Calculated properties

Within r2SCAN, the Y-Cu-Al compound Y2CuAl3 [Cm] is found to have a magnetic moment of 0.1 μB per atom.